Calculated properties

r²SCAN gives NiRuGe in Cm a σ_abs/V for a small spherical nanoparticle in water at λ = 400–700 nm of 15 μm²/μm³ and a σ_abs/V for a small spherical nanoparticle in water at λ = 700–1350 nm of 4.2 μm²/μm³. r²SCAN gives ZrGa2Al in P4/mmm a σ_abs/V for a small spherical nanoparticle in water at λ = 400–700 nm of 14 μm²/μm³ and a σ_abs/V for a small spherical nanoparticle in water at λ = 700–1350 nm of 4.5 μm²/μm³. r2SCAN+U predicts that Sr2FeHfO6 in P4/mmm has a σ_abs/V for a small spherical nanoparticle in water at λ = 400–700 nm of 8.2 μm²/μm³ and a σ_abs/V for a small spherical nanoparticle in water at λ = 700–1350 nm of 8.6 μm²/μm³. r²SCAN gives TiAsS in Immm a σ_abs/V for a small spherical nanoparticle in water at λ = 400–700 nm of 9.9 μm²/μm³ and a σ_abs/V for a small spherical nanoparticle in water at λ = 700–1350 nm of 3.6 μm²/μm³. r2SCAN+rVV10 predicts that Sr2Pt4SnBi3 in P-4m2 has a σ_abs/V for a small spherical nanoparticle in water at λ = 400–700 nm of 23 μm²/μm³ and a σ_abs/V for a small spherical nanoparticle in water at λ = 700–1350 nm of 7.1 μm²/μm³. r²SCAN gives AcRh2Si in Cmcm a σ_abs/V for a small spherical nanoparticle in water at λ = 400–700 nm of 15 μm²/μm³ and a σ_abs/V for a small spherical nanoparticle in water at λ = 700–1350 nm of 4.8 μm²/μm³. r²SCAN gives ZnGa8 in I4/mmm a σ_abs/V for a small spherical nanoparticle in water at λ = 400–700 nm of 1.7 μm²/μm³ and a σ_abs/V for a small spherical nanoparticle in water at λ = 700–1350 nm of 0.59 μm²/μm³. r²SCAN gives Ag5Au5Sn2 in C2/m a σ_abs/V for a small spherical nanoparticle in water at λ = 400–700 nm of 20 μm²/μm³ and a σ_abs/V for a small spherical nanoparticle in water at λ = 700–1350 nm of 2.6 μm²/μm³.